{"compound": "indium gallium sulfide InGaS3", "space_group": "Ama2, #40", "method": "derived from a calculation of effective masses (r²SCAN on HSE06+D3's structure, without spin-orbit coupling)", "hole mass in the lightest direction within the layers in r2SCAN [mₑ]": 0.75, "ratio of the heaviest to the lightest hole mass within the layers in r2SCAN": 4.8}